Simulation summary

Task: estimate the DFT-r2SCAN result for InSSc2 [R-3m, #166].
Answer: absorption of a small sphere in water (400 to 700 nm) 21 μm²/μm³ and absorption of a small sphere in water (700 to 1350 nm) 5.7 μm²/μm³